DFT results

OFR2 gives Ti10CdIn [C2/m] a D(E) averaged from about 0.4 eV below to about 0.4 eV above E<sub>F</sub> of 1.278 states/eV per atom and an enthalpy of mixing ΔH<sub>mix</sub> from the Cmmm end members Ti<sub>5</sub>In and Ti<sub>5</sub>Cd of -2.727 meV/atom.
SOGGA gives YLu<sub>3</sub>Zr<sub>2</sub>P<sub>6</sub> [#38] (+1.5% biaxial strain parallel to (010)) a D(E) averaged from about 0.4 eV below to about 0.4 eV above E<sub>F</sub> of 0.276 states/eV per atom.
optB86b-vdW predicts that YCo2GeAs [Fmm2] has a D(E) averaged from about 0.4 eV below to about 0.4 eV above E<sub>F</sub> of 0.654 states/eV per atom, a spin polarisation near the Fermi level of 9.14 % and a highest spin magnetic moment among all atomic sites of 0.620 Bohr magnetons.
DFT (PBEsol) predicts that Ru<sub>4</sub>AlGa<sub>3</sub> [#229] has a D(E) averaged from about 0.4 eV below to about 0.4 eV above E<sub>F</sub> of 0.811 states/eV per atom, a modulus of rigidity (Hill average) of 107.2 GPa, a VRH Young's modulus of 278.1 GPa, a frequency of the highest optical mode at Γ in the computed cell of 325.9 cm⁻¹, an enthalpy of mixing ΔH<sub>mix</sub> from the Pm-3m end members RuAl and RuGa of -4.640 meV/atom and a polycrystalline Poisson's ratio ν (Hill average) of 0.297.
BEEF-vdW gives FeCoSn<sub>4</sub> [#97] a D(E) averaged from about 0.4 eV below to about 0.4 eV above E<sub>F</sub> of 0.766 states/eV per atom, a spin polarisation near the Fermi level of -36.88 % and a highest spin magnetic moment among all atomic sites of 2.018 Bohr magnetons.
DFT-LDA predicts that CoTe [#194] has a D(E) averaged from about 0.4 eV below to about 0.4 eV above E<sub>F</sub> of 0.891 states/eV per atom.
AM05 gives ZnCdCu<sub>4</sub>O<sub>6</sub> [#25] a D(E) averaged from about 0.4 eV below to about 0.4 eV above E<sub>F</sub> of 0.325 states/eV per atom.
DFT (PBEsol) predicts that fluorite-type CoSi<sub>2</sub> [#225] has a D(E) averaged from about 0.4 eV below to about 0.4 eV above E<sub>F</sub> of 0.324 states/eV per atom, a modulus of rigidity (Hill average) of 81.80 GPa, a VRH Young's modulus of 215.4 GPa, an elastic stiffness constant C<sub>11</sub> of 274.2 GPa, an elastic stiffness constant C<sub>12</sub> of 156.6 GPa and an elastic stiffness constant C<sub>44</sub> of 102.0 GPa. Experiment gives it a Young's modulus of 160 GPa, a C11 of 225 GPa (single crystal, 298 K, ultrasonic), a C12 of 138 GPa (single crystal, 298 K, ultrasonic) and a C44 of 84 GPa (single crystal, 298 K, ultrasonic).
r2SCAN meta-GGA gives Ti<sub>4</sub>Bi<sub>2</sub>Sb<sub>5</sub>As [#38] a D(E) averaged from about 0.4 eV below to about 0.4 eV above E<sub>F</sub> of 0.392 states/eV per atom, a frequency of the highest optical mode at Γ in the computed cell of 271.6 cm⁻¹ and an enthalpy of mixing ΔH<sub>mix</sub> from the Fmm2 end members Ti<sub>2</sub>BiSb<sub>3</sub> and Ti<sub>2</sub>BiAs<sub>3</sub> of 10.44 meV/atom.
optB88-vdW gives CoNiGa2 [P4/mmm] a D(E) averaged from about 0.4 eV below to about 0.4 eV above E<sub>F</sub> of 0.583 states/eV per atom, a spin polarisation near the Fermi level of -9.33 % and a highest spin magnetic moment among all atomic sites of 0.572 Bohr magnetons.
rMS-RPBEl predicts that Pd<sub>2</sub>InF<sub>8</sub> [#12] (under uniaxial strain of +0.5% in the [010] direction) has a D(E) averaged from about 0.4 eV below to about 0.4 eV above E<sub>F</sub> of 0.219 states/eV per atom.
DFT (PBEsol) gives MgZn<sub>3</sub>Zr<sub>4</sub>Bi<sub>4</sub> [#107] a D(E) averaged from about 0.4 eV below to about 0.4 eV above E<sub>F</sub> of 0.468 states/eV per atom, a modulus of rigidity (Hill average) of 34.73 GPa, a VRH Young's modulus of 89.51 GPa, a frequency of the highest optical mode at Γ in the computed cell of 281.4 cm⁻¹, an enthalpy of mixing ΔH<sub>mix</sub> from the P4/nmm end members MgZrBi and ZnZrBi of 11.28 meV/atom and a polycrystalline Poisson's ratio ν (Hill average) of 0.289.
OFR2 gives Ba<sub>3</sub>W<sub>2</sub>N<sub>6</sub> [#139] a D(E) averaged from about 0.4 eV below to about 0.4 eV above E<sub>F</sub> of 0.138 states/eV per atom.
LDA+SOC gives FrCdI3 [Pm-3m] a D(E) averaged from about 0.4 eV below to about 0.4 eV above E<sub>F</sub> of 0.358 states/eV per atom, a modulus of rigidity (Hill average) of 11.82 GPa, a VRH Young's modulus of 30.95 GPa, an elastic stiffness constant C<sub>11</sub> of 48.82 GPa, an elastic stiffness constant C<sub>12</sub> of 16.24 GPa and an elastic stiffness constant C<sub>44</sub> of 9.51 GPa.
optB88-vdW gives Y<sub>2</sub>ZnIn [#139] a D(E) averaged from about 0.4 eV below to about 0.4 eV above E<sub>F</sub> of 0.697 states/eV per atom.
HSE12+SOC predicts that Ti<sub>6</sub>HfNb<sub>2</sub>In<sub>3</sub> [#65] (+1.2% biaxial strain parallel to (001)) has a D(E) averaged from about 0.4 eV below to about 0.4 eV above E<sub>F</sub> of 0.611 states/eV per atom, an E<sub>strained</sub> − E<sub>unstrained</sub> of 3.037 meV/atom and a mean in-plane stress σ<sub>∥</sub> (positive = tensile) of 2.198 GPa.
LDA (VWN) predicts that Sc<sub>2</sub>RuIr [#123] has a D(E) averaged from about 0.4 eV below to about 0.4 eV above E<sub>F</sub> of 0.549 states/eV per atom.
rev-vdW-DF2 predicts that Ba<sub>10</sub>InGa [#139] has a D(E) averaged from about 0.4 eV below to about 0.4 eV above E<sub>F</sub> of 1.323 states/eV per atom.
GAM predicts that La<sub>3</sub>SbBiAs [#15] has a D(E) averaged from about 0.4 eV below to about 0.4 eV above E<sub>F</sub> of 0.375 states/eV per atom.
LDA (VWN) predicts that NbS<sub>2</sub> [#194] has a D(E) averaged from about 0.4 eV below to about 0.4 eV above E<sub>F</sub> of 0.603 states/eV per atom.
HSE06 hybrid DFT predicts that Pd<sub>3</sub>Cd [#166] has a D(E) averaged from about 0.4 eV below to about 0.4 eV above E<sub>F</sub> of 0.615 states/eV per atom and a frequency of the highest optical mode at Γ in the computed cell of 196.4 cm⁻¹.
DFT (PBEsol) predicts that ZrTiNbPd [#35] has a D(E) averaged from about 0.4 eV below to about 0.4 eV above E<sub>F</sub> of 0.940 states/eV per atom and a frequency of the highest optical mode at Γ in the computed cell of 257.8 cm⁻¹.
revTPSS gives Y<sub>3</sub>As<sub>2</sub>Se [#12] a D(E) averaged from about 0.4 eV below to about 0.4 eV above E<sub>F</sub> of 0.281 states/eV per atom.
HSE12s gives Nb3C2P [P63/mmc] a D(E) averaged from about 0.4 eV below to about 0.4 eV above E<sub>F</sub> of 0.365 states/eV per atom.